First-principles data

Compound & Space group & Case & Theory & Result & observed \\
\hline
Na$_{2}$NiO$_{4}$Pb & C2/c, monoclinic & double counting: following, kelvin: 600 & r2SCAN+DMFT at 600 K, paramagnetic & DMFT bandgap E$_{g}$ in the PM phase 1.9 eV; DMFT long-time local moment along one axis in the paramagnetic state, maximum over sites 1.88 μB; largest equal-time local moment along one axis in DMFT 1.91 μB & - \\
2H-CuFeO$_{2}$ & - & double counting: following, kelvin: 600 & PBEsol+DMFT at 600 K, paramagnetic & DMFT bandgap E$_{g}$ in the PM phase 2.8 eV; DMFT long-time local moment along one axis in the paramagnetic state, maximum over sites 4.74 μB; largest equal-time local moment along one axis in DMFT 4.76 μB & CuFeO2 (delafossite, R-3m): band gap 1.5 eV (indirect, approximate) \\
CrTe & R$\bar{3}$m, rhombohedral & double counting: fixed, kelvin: 600 & r2SCAN+DMFT at 600 K with a fixed double counting, paramagnetic & DMFT bandgap E$_{g}$ in the PM phase 0.0 eV; DMFT long-time local moment along one axis in the paramagnetic state, maximum over sites 4.10 μB; largest equal-time local moment along one axis in DMFT 4.21 μB & CrTe (B8_1 (NiAs type), P63/mmc): band gap 0 eV (metallic, no gap) \\
GeO$_{4}$W & Cmmm, orthorhombic & double counting: following, kelvin: 600 & r2SCAN+DMFT at 600 K, paramagnetic & DMFT bandgap E$_{g}$ in the PM phase 0.0 eV & - \\
NbO$_{7}$V$_{2}$ & Pa$\bar{3}$, cubic & double counting: following, kelvin: 600 & r2SCAN+DMFT at 600 K, paramagnetic & DMFT bandgap E$_{g}$ in the PM phase 0.0 eV; m*/m$_{band}$ (DMFT) 1.35 & - \\
layered LiCoO2 & R-3m & double counting: following, kelvin: 600 & r2SCAN+DMFT at 600 K, paramagnetic & DMFT bandgap E$_{g}$ in the PM phase 3.2 eV; DMFT long-time local moment along one axis in the paramagnetic state, maximum over sites 0.00 μB; largest equal-time local moment along one axis in DMFT 0.91 μB & - \\
AlFeMgO$_{4}$ & Imma, orthorhombic & double counting: following, kelvin: 600 & r2SCAN+DMFT at 600 K, paramagnetic & DMFT bandgap E$_{g}$ in the PM phase 4.5 eV; DMFT long-time local moment along one axis in the paramagnetic state, maximum over sites 4.71 μB; largest equal-time local moment along one axis in DMFT 4.74 μB & - \\
Fe$_{2}$Ir$_{3}$Sn & Cmmm, orthorhombic & double counting: fixed, kelvin: 600 & r2SCAN+DMFT at 600 K with a fixed double counting, paramagnetic & DMFT bandgap E$_{g}$ in the PM phase 0.0 eV; largest equal-time local moment along one axis in DMFT 2.58 μB & - \\